DFT results

compound & symmetry & case & functional & computed VBM–CBM gap [eV] \\
\hline
TiNb2N3 & P-6m2, #187 & (11-20) facet, 8.7 Å thin film & HSE & 0.00 \\